Calculated properties

Calculations on Ir in place of one Ru atom in the top plane of the Ru(10-10) surface with rev-vdW-DF2 yield a Δz of Ir from the topmost clean-surface atoms (positive outward) of 0.00 Å, an Ir displacement from the ideal lattice site of 0.00 Å, a shortest Ir–Ru distance of 2.63 Å, a QTAIM charge of Ir of -0.38 e and a largest shift in a host atom's position of 0.02 Å.